HgAg2GeS4 [I-42m] by PBEsol+D3(BJ) → E_form -0.29 eV atom⁻¹
FrLiS [Cmcm] by PBEsol → E_form -1.01 eV atom⁻¹
BAl3N2As2 [Cm] by r2SCAN+D3(BJ) → E_form -0.66 eV atom⁻¹
LiLuSiCO6 [R3] by r²SCAN → E_form -2.53 eV atom⁻¹
Be2Ge2P3Bi [C2] by PET-OMat-S (machine-learned potential) → E_form -0.09 eV atom⁻¹
ZnScS2 [R-3m] by HSE06 → E_form -1.27 eV atom⁻¹
A15 trimolybdenum silicide [Pm-3n] by PET-OMAD-S (machine-learned potential) → E_form -0.37 eV atom⁻¹; vs lab value: formation enthalpy = -117 kJ/mol (298 K)
W7Ru [C2/m] by SevenNet-0 (machine-learned potential) → E_form -0.03 eV atom⁻¹
TiTaSi [I4/mmm] by r²SCAN → E_form -0.61 eV atom⁻¹
Ba2SiS4 [P21/m] by PBEsol → E_form -1.70 eV atom⁻¹
Be2CuGaSe4 [I-42m] by MACE-MPA-0+D3(BJ) (machine-learned potential) → E_form -0.60 eV atom⁻¹
In3Au2 [P-3m1] by MACE-MPA-0 (machine-learned potential) → E_form -0.19 eV atom⁻¹